bare Si(100), with buckled dimers (p(2×2)), surface Si atom (bonded to 3 Si, and to O of the adsorbate; 0.5 Å below the adsorbate-free surface's top heavy atom; one of 2 alike) beside intact adsorbed Ti(OMe)4, coverage 0.85 per nm² | r2SCAN+rVV10 | shortest bond length Si-Si: 2.34 Å | longest bond length Si-Si: 2.38 Å | bond length Si-O (to the adsorbate): 1.78 Å